Formula, Case, Functional, Remark, Result
amorphous InGaZnO4 of low density (5.24 g/cm³), "In atom (bonded to 6 O; 2.63 Å from the defect) at interstitial H (charge +1; as a hydroxyl; nearest metals In at 2.4 Å, In at 2.6 Å, Ga at 2.9 Å, Ga at 3.0 Å and Zn at 3.2 Å)", LAK on r2SCAN geometries, "such values missed their lab check, which had only other elements; a learned potential made the glass", quadrupole coupling C_Q of ¹¹⁵In -244 MHz
amorphous ternary oxide containing indium and zinc in a mole ratio of 1 to 1, "In atom (bonded to 4 O and 1 H; to 5 O without the defect; 1.90 Å from the defect) at an O vacancy holding one H (charge +1; as H on metal; the missing O was bonded to 1 In and 3 Zn; nearest metals Zn at 1.9 Å, In at 1.9 Å, Zn at 2.1 Å, Zn at 2.6 Å and Zn at 3.3 Å)", DFT (r2SCAN), "such values missed their lab check, which had only other elements; a learned potential made the glass", quadrupole coupling C_Q of ¹¹⁵In 198 MHz; field-gradient asymmetry η 0.27
amorphous In-Ga-Zn oxide (In:Ga:Zn = 10:1:1), "In atom (neighbours O at 2.02, 2.09, 2.10 and 2.11 Å; nearest metal Zn at 3.36 Å; 2.11 Å from the defect) at an O vacancy (charge +2; the missing O was bonded to 3 In; nearest metals In at 2.1 Å, In at 2.3 Å, In at 2.5 Å, In at 2.9 Å and In at 3.4 Å)", HSE06 on r2SCAN geometries, "such values missed their lab check, which had only other elements; a learned potential made the glass", quadrupole coupling C_Q of ¹¹⁵In 578 MHz; field-gradient asymmetry η 0.40
amorphous form of In2O3, "In atom (bonded to 6 O at 2.11 to 2.36 Å), no defects, quench #2", r2SCAN with semicore states, "such values missed their lab check, which had only other elements; a learned potential made the glass", quadrupole coupling C_Q of ¹¹⁵In -159 MHz
amorphous ternary oxide containing indium and zinc in a mole ratio of 2 to 1, "In atom (bonded to 5 O at 2.06 to 2.30 Å), no defects, quench #1", HSE06 on r2SCAN geometries, "such values missed their lab check, which had only other elements; a learned potential made the glass", quadrupole coupling C_Q of ¹¹⁵In 173 MHz
amorphous indium gallium zinc oxide with an atomic ratio of In:Ga:Zn = 3:1:2, "In atom (bonded to 5 O at 2.06 to 2.24 Å), no defects, quench #3", r2SCAN with semicore states, "such values missed their lab check, which had only other elements; a learned potential made the glass", quadrupole coupling C_Q of ¹¹⁵In 297 MHz
amorphous indium gallium zinc oxide with an atomic ratio of In:Ga:Zn = 2:1:1, "In atom (bonded to 5 O at 2.06 to 2.33 Å), no defects, quench #1", HSE06 on r2SCAN geometries, "such values missed their lab check, which had only other elements; a learned potential made the glass", quadrupole coupling C_Q of ¹¹⁵In -319 MHz
amorphous indium gallium zinc oxide with an atomic ratio of In:Ga:Zn = 2:2:1, "In atom (bonded to 5 O; 3.75 Å from the defect) at interstitial H (charge -1; as H on metal; nearest metals In at 1.8 Å, Ga at 2.7 Å, In at 2.9 Å, Ga at 3.3 Å and Ga at 3.7 Å)", DFT (r2SCAN), "such values missed their lab check, which had only other elements; a learned potential made the glass; usually not the lowest form at this charge; includes a lasting rearrangement of the glass", quadrupole coupling C_Q of ¹¹⁵In 141 MHz; field-gradient asymmetry η 0.86
amorphous indium gallium zinc oxide with an atomic ratio of In:Ga:Zn = 5:1:3, "In atom (bonded to 6 O at 2.09 to 2.40 Å), no defects, quench #4", LAK on r2SCAN geometries, "such values missed their lab check, which had only other elements; a learned potential made the glass", quadrupole coupling C_Q of ¹¹⁵In -290 MHz
amorphous ternary oxide containing indium and gallium in a mole ratio of 1 to 1, "In atom (bonded to 5 O; to 6 O without the defect; 3.89 Å from the defect) at interstitial H (charge -1; as a hydroxyl; nearest metals Ga at 2.4 Å, In at 2.6 Å, In at 2.7 Å, Ga at 2.8 Å and Ga at 2.9 Å)", LAK on r2SCAN geometries, "such values missed their lab check, which had only other elements; a learned potential made the glass; the structure isn't a minimum in HSE06; metals trap two of the electrons, and in HSE06 such forms are almost never as stable as charge +1; includes a lasting rearrangement of the glass", quadrupole coupling C_Q of ¹¹⁵In -111 MHz